Simulation summary

compound & symmetry & system & method & remark & electron effective mass [m_e] & expt. \\
\hline
Hf3S4Se2 & Cm & +1% biaxial strain in the (010) plane & PBE & doubtful & 0.52 & - \\
Na2TaNbO6 & R3 & - & PBEsol & - & 0.61 & - \\
TeBr$_{2}$ & P4$_{2}$/mnm, no. 136 & at a pressure of 4 GPa & r2SCAN+D4 & - & 0.24 & - \\
Si$_{2}$GeN$_{4}$ & P2$_{1}$/m, no. 11 & biaxially strained by +2.4% in the (100) plane, cell otherwise fixed & GFN1-xTB (tight binding) & - & 0.88 & - \\
wurtzite AlSb & - & -3% (0001) biaxial strain & PBEsol & - & 0.28 & unstrained AlSb (F-43m): electron mass 0.39 m_e (300 K) \\
ScPb$_{2}$SbO$_{6}$ & Imm2, no. 44 & -2.4% (100) biaxial strain & LDA & - & 0.32 & - \\
Ga$_{5}$AlN$_{6}$ & R3, no. 146 & -1.6% (0001) biaxial strain & PBEsol & - & 0.21 & - \\
AgNO3 & R3m & - & PBEsol+D3 & - & 0.80 & - \\
Sr$_{2}$ZrPbO$_{6}$ & Fm-3m, no. 225 & - & optB88-vdW & - & 0.37 & - \\
hexagonal GaP & - & +0.75% (0001) biaxial strain & r²SCAN & - & 0.19 & GaP (F-43m): electron mass 0.25 m_e (n-type, cyclotron mass, B along [100], pulsed-field cyclotron resonance) \\
LiCu$_{3}$Al$_{4}$O$_{8}$ & C2, no. 5 & - & PBE & - & 0.60 & - \\
AuAgBrI & P3m1, no. 156 & - & PBE+D3(BJ) & doubtful: the gap is so narrow that the bands may be inverted & 0.16 & - \\
monoclinic ZrO2 & P21/c & -1% uniaxial strain along [001] & PBEsol & - & 1.36 & - \\
ZrTiCl8 & P2 & - & r2SCAN+D3(BJ) & doubtful & 5.64 & - \\
Zn2SeTe & Pm & -2.25% biaxial strain in the (001) plane, other dimensions held & PBE & - & 0.10 & - \\
CdPbO2 & P4mm & - & rev-vdW-DF2 & doubtful & 0.69 & - \\
BaSrTi$_{2}$O$_{6}$ & Pmm2, no. 25 & ε_[001] = +2.4%, uniaxial & r²SCAN & - & 0.76 & - \\
NaAgCl$_{2}$ & P-3m1, no. 164 & -0.75% (0001) biaxial strain & GLLB-SC & - & 0.47 & - \\
CdZnW$_{2}$O$_{8}$ & P2, no. 3 & - & LDA & - & 1.79 & - \\
Sc$_{2}$AlGaSiO$_{8}$ & Cm, no. 8 & +1% (010) biaxial strain & PBEsol & - & 0.92 & - \\
SnZnO$_{2}$ & P4mm, no. 99 & at a pressure of 0.5 GPa & PBE+D3+U & - & 0.50 & - \\
HfZrSe4 & Pmmn & - & PBE & - & 0.49 & - \\
SnSi$_{2}$Ge$_{3}$ & Cc, no. 9 & -0.75% (001) biaxial strain & PBE & doubtful & 0.13 & - \\
RbCuTiN$_{2}$ & P-4m2, no. 115 & ε_[100] = +3%, uniaxial & PBE & - & 0.41 & - \\
CaCdF$_{4}$ & P4/mmm, no. 123 & +1.6% (100) biaxial strain & MS2 & - & 0.51 & - \\
WSeS & P-6m2, no. 187 & +1.2% (0001) biaxial strain & LDA & - & 0.61 & - \\
V2MoO8 & - & sheet, +0.5% uniaxial strain along a shortest lattice vector & PBE & - & 0.93 & - \\
TiSiO$_{4}$ & Pmma, no. 51 & biaxially strained by +2.25% in the (001) plane, cell otherwise fixed & vdW-DF-cx & doubtful & 1.35 & - \\
Sb2Se2Te & - & sheet & revPBE+SOC & - & 0.11 & - \\
Pb$_{2}$HfSnO$_{6}$ & P4mm, no. 99 & - & PBEsol & - & 0.33 & - \\
Ge$_{2}$NCl & Pmn2$_{1}$, no. 31 & - & rev-vdW-DF2 & - & 0.42 & - \\
Pb3ZrTi2O9 & P4mm & +3% uniaxial strain along [110] & PBE & - & 0.91 & - \\